First-principles data

At the r2SCAN with half a core hole level, an O atom (neighbours Ga at 1.87 Å (which has 4 O), In at 2.13 Å (4 O), In at 2.16 Å (5 O); 2.76 Å from the defect) at an O vacancy (charge 0; the missing O was bonded to 1 In, 1 Ga and 2 Zn; nearest metals Ga at 1.7 Å, Zn at 1.9 Å, Zn at 2.0 Å, In at 2.9 Å and Ga at 3.2 Å) in amorphous In-Ga-Zn-O (In:Ga:Zn = 4:2:3) (spectrum broadened by 1 eV, photon energies calibrated using the experimental ZnO peak) (remark: such values missed their lab check; a learned potential made the glass) shows an O K-edge absorption onset at a cross section of 0.25 Mb of 530.94 eV, a center of mass of the O K-edge XAS spectrum between 528 and 548 eV of 538.74 eV, a 1st peak energy in O K-XANES (of 3 peaks) of 534.0 eV, an O K-edge XAS peak position (peak 2 of 3) of 536.4 eV and a hν at O K-edge XAS peak 3 of 3 of 540.0 eV.
According to HSE06 on r2SCAN geometries, a Zn atom (neighbours O at 1.94, 2.05 and 2.09 Å; H at 1.54 Å; nearest metal Ga at 2.70 Å; 1.54 Å from the defect) at an O vacancy holding one H (charge -1; as H on metal; the missing O was bonded to 2 In and 2 Zn; nearest metals In at 1.7 Å, Zn at 1.8 Å, In at 2.1 Å, Zn at 2.3 Å and Ga at 3.4 Å) in low-density a-InGaZnO4 model with ρ = 5.24 g·cm⁻³ (remark: such values missed their lab check; a learned potential made the glass; it may ionize in a larger cell; metals trap two of the electrons, and in HSE06 such forms are almost never as stable as charge +1; the sign means little, as η is near 1) has a ⁶⁷Zn quadrupole coupling constant (C_Q) of -42.2 MHz and a quadrupolar asymmetry parameter η_Q of 0.98.
At the r²SCAN level, a tellurium substitutional on oxygen (TeO) in monoclinic ZrO2 (4-fold Zr-coordinated O site, mean distance 2.21 Å, total magnetic moment 1 μB for q = +5 and 0 μB for q = +4, metastable configuration for q = +4) (remark: it has rearranged away from the named sites; one charge is never the lowest (negative U); an unsure charge correction; this method missed its lab check) shows a charge-state transition level (5+/4+) referenced to the VBM of 0.69 eV and a charge-state transition level (5+/4+) under the CBM of 3.46 eV.
At the r2SCAN+rVV10 level, the reaction O-H* + Ru(PhEt)(Et-chd) → O-Ru(PhEt)(Et-chd·H)* (Ru(PhEt)(Et-chd) = (1-ethyl-1,4-cyclohexadiene)(ethylbenzene)ruthenium) at a full inhibitor layer of butylphosphonic acid (bound by BuPO3H2 + OH* → PC4H10O3* + H2O; 0.7 per nm²) on methylated amorphous SiO2 with 2.8 Si-CH3/nm² and 1.4 OH/nm² (model of SiOCH) (cell footprint 1.45 nm²) (remark: one patch of a glass that a learned potential made; the slab may have a lower form) shows a reacting H-C distance at the transition state of 1.15 Å, a reacting Ru-O distance at the transition state of 2.80 Å, a reacting O-H distance at the transition state of 1.73 Å and a reacting Ru-C distance at the transition state of 2.43 Å.
At the r2SCAN+rVV10//rev-vdW-DF2 level, Ru(CO)2(ads) on CO-precovered Ru(0001) with a CO areal density of 7.9 × 10^14 cm⁻² (1.02 nm² of surface per periodic cell) (remark: the same calculation in rev-vdW-DF2 missed its lab check on clean surfaces; an adsorbed state may be short-lived) shows a formation energy taking Ru(s), CH4(g), H2O(g) and H2(g) as the reference states of 4.28 eV and a coverage-induced change in adsorption energy from the clean surface (positive if weaker) of 1.25 eV.
At the r2SCAN+rVV10 level, the band of the bend of SiH bonded to three C (mixed with the motion of the slab's own bonds; skeletal bend at C bonded to four Si; the 2nd highest in wavenumber of 3 such; 8 modes per cell) at the reacting site after the step SiH4(g) → SiH3* + H* (at two bonded surface atoms (bare Si and bare C)) on otherwise hydrogen-terminated 4H-SiC(11-20) surface (cell covering 1.1 square nanometres) (remark: the product may have lower forms; less sure, as it couples to atoms that were held) shows a fraction of the band's vibrational character from the assigned motion of 74 %.
According to r2SCAN on HSE06 geometries, the oxygen–oxygen complex (O_{i}–O_{i}) in monoclinic HfO2 (charge +1, spin 1/2, about C1 symmetry, nucleus: O with 3 Hf at 2.05 to 2.11 Å and 1 O at 2.25 Å, 2.25 Å from the atom with the most spin) has a nuclear quadrupole coupling constant of ¹⁷O of 1.20 MHz and a spin-up minus spin-down electron count in the atom's Voronoi cell of 0.124 electrons.
At the r2SCAN ΔSCF on r2SCAN+rVV10 geometries level, a C atom (in C4H9O; bonded to 3 H and C) of reacted butanal (turned into C4H9O (with H from the slab, on Si)) on Si(100)-(2×1), with one H on each dimer atom (coverage 0.85 per nm²) (remark: not checked against measurements; other products may be lower) shows a core-level C 1s binding-energy shift (relative to C bonded to 3 H and C in gaseous butanal) of -1.32 eV, an initial-state part of the C 1s shift (relative to C bonded to 3 H and C in gaseous butanal) of -0.09 eV and a final-state (screening) part of the C 1s shift (relative to C bonded to 3 H and C in gaseous butanal) of -1.23 eV.